Computed values

LDA predicts that SnCd3Se3Te (Pm) (same cell size and shape as SnGe3Se3Te) has a density of states N(E) averaged over approximately E_F ± 0.2 eV of 0.119 states/eV per atom.
GGA-PBE gives FeCoNi intermetallic (Imm2) a density of states N(E) averaged over approximately E_F ± 0.2 eV of 1.097 states/eV per atom, an average v_F of 2.510 10⁵ m/s, a spin polarization near the Fermi level of -67.94 % and a maximum spin magnetic moment on a single atom of 2.543 μ_B.